DFT results

| compound | symmetry | theory | electron-phonon resistivity at 300 K [uOhm cm] |
|---|---|---|---|
| hexagonal N3SiTi4 | #194 | r²SCAN | 36.9 |
| Hf2Nb2C3 | C2/m | r²SCAN | 20.9 |
| rhombohedral PS2Zr2 | #166 | PBEsol | 64.8 |
| monoclinic HfOZr4 | #15 | r²SCAN | 97.2 |
| Pr2Cu2Sn3 | Cmcm | r²SCAN | 49.0 |
| tetragonal Ge2Nb3 | #127 | r²SCAN | 64.4 |
| tetragonal Nb4RuTa4 | #139 | r²SCAN | 25.3 |
| rhombohedral N8Sc5Zr3 | #166 | r²SCAN | 11.8 |
| NaCl-type NdSb | - | PBEsol | 21.8 |
| Zr3PbO | Cmcm | r²SCAN | 132.7 |
| cubic Er6S8Y | #225 | r²SCAN | 29.0 |
| orthorhombic Ge5Pd3Pr2 | #72 | r²SCAN | 47.7 |
| Zr2MoIn | P4/mmm | PBEsol | 32.6 |
| Ti3GeC | Cmcm | PBEsol | 26.4 |
| tetragonal Nb3Se2 | #139 | r²SCAN | 27.8 |
| hexagonal CaGaGe | #194 | PBEsol | 61.5 |